First-principles data

Calculations on a (0 0 1) slab of InGaAlN3 (P2_1, no. 4) (thickness t = 9.8 Å) with LDA yield a surface energy per unit area of 2.2 J m⁻².

With PBEsol, we obtain for a (0 1 0) slab of Pb3HgSeTe3 (Amm2, no. 38) (thickness t = 18.2 Å) a calculated minimum direct band gap of 0.621 eV.

With WC, we obtain for a (0 0 1) slab of Ti3CN2 (I4/mmm, no. 139) (thickness t = 12.7 Å) (remark: doubtful: it includes the strain energy of another functional's geometry) a surface energy per unit area of 1.3 J m⁻².

Calculations on a F_i^{0} center in KAuF4 (potassium tetrafluoroaurate) (I4/mcm, no. 140) (24 atoms per supercell, pure elements as reference) with SevenNet-l3i5 (machine-learned potential) yield an E_f of -0.2 eV.

With PBE, we obtain for the (10-10) surface of MgS (P63mc) (7.0 Å film) an electron affinity of 3.9 eV.

With PW91, we obtain for the (110) surface of BaHg (Pm-3m) (8.7 Å film) (remark: doubtful: it includes the strain energy of another functional's geometry) a surface energy per unit area of 0.4 J m⁻².

Calculations on a Mo_Zr center in ZrTi2 (P-6m2, no. 187) (sublattice concentration 1/12) with rev-vdW-DF2 yield a density of states N(E) averaged over approximately EF ± 0.4 eV of 1.264 states/eV per atom.

Calculations on the (0001) surface of In2S3 (R-3c) (5.9 Å film) with HSE06@PBE yield a valence band maximum below the vacuum level of 6.5 eV.